Computed values

Nb (space group Im-3m) / r²SCAN / electronic density of states near the Fermi level (within about 0.2 eV) 1.472 states/eV per atom / mean magnitude of the group velocity on the Fermi surface 5.794 10⁵ m/s
Ag2ZnPbTe4 (space group I-42m) / MS-PBEl / electronic density of states near the Fermi level (within about 0.2 eV) 0.321 states/eV per atom
AlZnY$_{2}$ (space group Fm-3m) / HSE06 / electronic density of states near the Fermi level (within about 0.2 eV) 0.431 states/eV per atom / mean magnitude of the group velocity on the Fermi surface 5.204 10⁵ m/s
BaN$_{2}$ (space group I4/mmm), on the lattice of SrN2 / r2SCAN+rVV10 / electronic density of states near the Fermi level (within about 0.2 eV) 0.471 states/eV per atom / mean magnitude of the group velocity on the Fermi surface 6.408 10⁵ m/s
TiPt (space group P21/m) / v2-sregTM / electronic density of states near the Fermi level (within about 0.2 eV) 0.852 states/eV per atom / mean magnitude of the group velocity on the Fermi surface 3.571 10⁵ m/s
CuPdRhTi (space group Pmmm) / LDA / electronic density of states near the Fermi level (within about 0.2 eV) 0.234 states/eV per atom / mean magnitude of the group velocity on the Fermi surface 3.529 10⁵ m/s
Cu$_{3}$Hg$_{2}$Ti (space group P-3m1) / r²SCAN / electronic density of states near the Fermi level (within about 0.2 eV) 0.578 states/eV per atom
Rh$_{2}$BaB$_{2}$ (space group I4/mmm) / HSE06 / electronic density of states near the Fermi level (within about 0.2 eV) 0.166 states/eV per atom